r2SCAN+rVV10 predicts that Sn(NMe2)4 adsorbed on a free monolayer of h-BN (associative (non-dissociative) adsorption at 0.74 nm⁻²) has a smallest interatomic distance between non-bonded adsorbate H and surface B atoms of 2.65 Å, a largest change in d(C–H) from the free to the adsorbed molecule of 0.012 Å and a largest change in d(Sn–N) from the free to the adsorbed molecule of 0.010 Å.

r2SCAN ΔSCF on r2SCAN+rVV10 geometries gives a C atom (bonded to 3 H and C; one of 6 alike) of intact adsorbed SiH2(NHtBu)2 on dehydrated amorphous SiO₂ with strained, exposed Si sites and 1.4 free OH/nm² (θ = 0.69 nm⁻²) (remark: not checked against measurements; one small patch, and a learned potential made the glass; the surface is metastable, as it has a lower form) a core-level C 1s binding-energy shift (relative to C bonded to 3 H and C in gaseous SiH2(NHtBu)2) of 0.67 eV, an initial-state part of the C 1s shift (relative to C bonded to 3 H and C in gaseous SiH2(NHtBu)2) of 1.39 eV and a final-state (screening) part of the C 1s shift (relative to C bonded to 3 H and C in gaseous SiH2(NHtBu)2) of -0.72 eV.

RPBE//rev-vdW-DF2 gives the conversion of adsorbed AlH₃Cl and adsorbed NiCl into adsorbed AlH₂Cl and adsorbed NiHCl on Al-terminated NiAl(100) an E_a relative to separately adsorbed reactants of 0.68 eV.

HSE06 gives a Si vacancy near the interface of Si4O5N2 on Si(001) (2.1 Å into the Si from interface 1, at a site bonded to 4 Si) (remark: one site in one model) a total spin magnetization in charge state +2 of 0.00 μB and a closest Si–Si distance across the vacancy at charge +2 of 2.52 Å.

HSE06 gives Tc on the Zr site (TcZr) in monoclinic zirconia (charge +2, spin 1/2, about C1 symmetry, nucleus: Zr with 7 O at 2.04 to 2.27 Å, 3.44 Å from the atom with the most spin) (remark: not checked against measurements) a C_Q(⁹¹Zr) of -32.4 MHz and an asymmetry parameter η of 0.63.

ωB97M-V//ωB97X-D3(BJ) predicts that the gas-phase dissociative electron attachment e⁻ + Ni(CO)3(NCMe) → Ni(CO)2(NCMe)⁻ + CO (NCMe: acetonitrile) (remark: not checked against measurements; the double hybrid and the other functionals disagree) has a thermodynamic threshold (T = 0 K) of 0.67 eV.

rev-vdW-DF2 predicts that Al(CH3)2Cl adsorbed on Al-terminated θ-CuAl2(001) precovered with 1.1 iPr-amd per nm² (1.83 nm² cell, iPr-amd: N,N'-diisopropylacetamidinate) has a Bader charge on the adsorbate (net) of -0.50 e, a work function change upon adsorption, ΔΦ of 0.20 eV and a highest harmonic vibrational frequency of the adsorbate of 3036 cm-1.

r2SCAN+rVV10 gives the reaction Si-H + HCl → Si-Cl + H2 of one molecule with one Si-H bond in a-SiCN:H with 21 at.% H (modeled as Si₄₆N₃₂C₂₆H₂₈) (at one 1.49 Å bond picked for a low transition state, with the attacked Si bonded to 1 H and 3 C, and the leaving H to 1 Si, in the product) (remark: the glass is a bond-switching model) a Si(attacked)–Cl(molecule) distance of 2.10 Å.

r2SCAN + transition-state theory predicts that interstitial O in non-crystalline Ga-Zn oxide of metal ratio Ga:Zn = 1:5 (averaged across sites) (remark: a learned potential made the glass; not checked against measurements; it may sooner change its charge at most sites; a lower hop is often missed) has a log10(rate/s⁻¹) of O-O bond migration to a new O pair, lowest barrier, q = 0, T = 100 °C of -0.6, a log10(rate/s⁻¹) of O-O bond migration to a new O pair, lowest barrier, q = 0, T = 250 °C of 3.4 and a log10(rate/s⁻¹) of O-O bond migration to a new O pair, lowest barrier, q = 0, T = 400 °C of 5.6.

r2SCAN molecular dynamics gives the recoil ejection of Hf from the surface of reconstructed clean m-HfO₂(001) surface (single trajectory, 41.04 eV given to the Hf 0.92 Å lower than the top atom of the slab (5 Hf-O bonds to the surface), directed 50° off the outward normal along a random unobstructed azimuth, 1.06 nm² lateral cell, 0 K) (remark: may be off, as the trajectory didn't conserve energy well) an increase in potential energy at t = 113.46 fs of 16.35 eV, an increase in potential energy at t = 140.83 fs of 17.95 eV, an increase in potential energy at t = 188.01 fs of 18.53 eV and an increase in potential energy at t = 240.77 fs of 19.94 eV.

HSE06 gives F on the O site (FO) in hafnon (hafnium silicate) (total magnetization (μB): 0 for q = +1, 1 for q = 0) (remark: one charge is never the lowest (negative U)) a (1+/0) donor level above the valence band of 6.23 eV and a (1+/0) donor level below the conduction band of 1.01 eV.

r2SCAN+rVV10//rev-vdW-DF2 gives the elementary step Al(N(CH₃)₂)2(EtCp)(ads) → Al(N(CH₃)₂)2(ads) + EtCp(ads) on Ni₂Al₃(10-11) (Al termination) (remark: the same calculation in rev-vdW-DF2 missed its lab check; an adsorbate's ring lies on the surface, and has nearly left its metal) an activation energy from the adsorbed reactant of 0.43 eV.